| Formula | Space group | Method | Remark | me* [m_0] |
|---|---|---|---|---|
| RbScMnCl₆ | P312 | r2SCAN meta-GGA | doubtful | 4.16 |